First-principles data

freestanding (101)-oriented rutile TiO2 (P42/mnm) film 6 cation layers thick, bare slab subjected to a biaxial strain of +2% by r2SCAN+rVV10 (remark: not checked against measurements) → in-plane stress along the cell's 4.68 Å edge (of the equally strained bulk crystal, positive if tensile) 6.67 GPa, in-plane stress perpendicular to the cell's 4.68 Å edge (of the equally strained bulk crystal, positive if tensile) 8.14 GPa, in-plane shear stress magnitude along the cell's 4.68 Å edge (of the equally strained bulk crystal) 0.05 GPa, surface stress along the cell's 4.68 Å edge (positive if tensile) -0.76 N/m, surface stress perpendicular to the cell's 4.68 Å edge (positive if tensile) -0.75 N/m, magnitude of the shear surface stress along the cell's 4.68 Å edge 0.03 N/m